Simulation summary

[r²SCAN+rVV10] GaSn2Bi (R3m): net magnetization = 0.0 Bohr magnetons per atom
[derived from AMSET without the carriers' screening of phonons (r²SCAN's bands fitted to HSE06's, with spin-orbit coupling), and from the phonons' Boltzmann equation (r²SCAN)] ZnMg₄Se₅ (R3m): peak p-type ZT at 900 K with the lattice thermal conductivity scaled from 300 K = 0.081
[r2SCAN] W₅N₆ (P6₃/mcm): bulk modulus B = 353 GPa
[r2SCAN] Nb₂InO₆ (C2/m): G = 51 GPa, Young's modulus = 128 GPa
[GW (G0W0@r²SCAN)] InGeSe (R-3m), start: r²SCAN: computed band gap Eg = 0.8 eV
[r2SCAN] Sn₂Nb₃Ti₃ (R32), without spin polarization: atomic volume = 18 Å³ per atom
[r2SCAN] YAuO3 (Pbcm): ρ = 8.29 g/cc, energy relative to competing phases = -28 meV per atom, cohesive energy per atom = 5.29 eV atom⁻¹
[r²SCAN+U] Ni₃₇O₄₀ (I4/mmm): net magnetization = 0.0 Bohr magnetons per atom